Ge (germanium), Sb_Ge, net charge +1 e by HSE → on-site force constant of Sb (in any direction) 11.7 eV/Å²
Ni5Al3 in Cmmm, interstitial Al, with the a axis shorter than b by r²SCAN (remark: not checked against measurements; its lowest form is Al on Ni's site plus Ni interstitial; a lower path may exist) → migration volume (along b) 1.7 Å³, Vineyard attempt frequency (along b) 100 THz, magnitude of the saddle's imaginary frequency (along b) 1.3 THz
amorphous InGaZnO₄, Zn atom (bonded to 4 O and 1 H; to 5 O without the defect; 2.18 Å from the defect) at an O vacancy holding two H (charge 0; as two H on metals; the missing O was bonded to 1 In, 1 Ga and 1 Zn; nearest metals Ga at 1.9 Å, Zn at 2.3 Å, In at 2.5 Å, Ga at 2.8 Å and Ga at 3.1 Å) by r²SCAN (remark: such values missed their lab check; a learned potential made the glass; includes a lasting rearrangement of the glass) → quadrupole coupling C_Q of ⁶⁷Zn -29.6 MHz, field-gradient asymmetry η 0.22
non-crystalline In-Ga oxide of metal composition In:Ga = 1:2, Ga atom (bonded to 5 O; 2.49 Å from the defect) at interstitial H (charge +1; as a hydroxyl; nearest metals Ga at 2.5 Å, Ga at 2.6 Å, In at 2.7 Å, Ga at 2.7 Å and In at 2.9 Å) by LAK on r2SCAN geometries (remark: such values missed their lab check; a learned potential made the glass; includes a lasting rearrangement of the glass) → quadrupole coupling C_Q of ⁷¹Ga 18.6 MHz